Simulation summary

K4OBr2 (space group I4/mmm) / DFT-r2SCAN / theoretical max. energy gap near EF 1.407 eV / theoretical highest occupied to lowest unoccupied eigenvalue gap 1.407 eV
low-pressure Mg3BN3, Pb_Mg (4-fold site), 1 in 18 / DFT-HSE06 / theoretical max. energy gap near EF 2.323 eV / theoretical highest occupied to lowest unoccupied eigenvalue gap 2.323 eV
trigonal Hf3S4Se2 (space group P31m, trigonal), neutral S_Se, 27-atom cell / HSE06+D3(BJ) / theoretical max. energy gap near EF 1.700 eV / theoretical highest occupied to lowest unoccupied eigenvalue gap 1.700 eV
tetragonal AlB2N3 (space group P-4m2, tetragonal) / MN15-L / theoretical max. energy gap near EF 2.820 eV / theoretical highest occupied to lowest unoccupied eigenvalue gap 2.820 eV
glaserite-type K3ScV2O8, Ba_K (12-fold site), 11.1% Ba / DFT-HSE06 (remark: doubtful: a hybrid seldom loses a moment, so this one has probably kept a false state from its start) / theoretical max. energy gap near EF 4.691 eV / theoretical highest occupied to lowest unoccupied eigenvalue gap 0.000 eV / cell spin magnetic moment 0.000 μB / largest atomic spin magnetic moment 0.000 μB
monoclinic CaAl2O4 (space group P2_1/m, monoclinic), Pb_Al (site 1 of 2), 1 in 8 / CAM-B3LYP (remark: doubtful) / theoretical max. energy gap near EF 4.025 eV
ScF3 (space group R-3c), neutral H interstitial, 32-atom cell / r2SCAN-L / theoretical max. energy gap near EF 4.582 eV / theoretical highest occupied to lowest unoccupied eigenvalue gap 4.582 eV
orthorhombic Ca2GeS4 (space group Ama2, orthorhombic) / DFT-r2SCAN / theoretical max. energy gap near EF 2.900 eV / theoretical highest occupied to lowest unoccupied eigenvalue gap 2.900 eV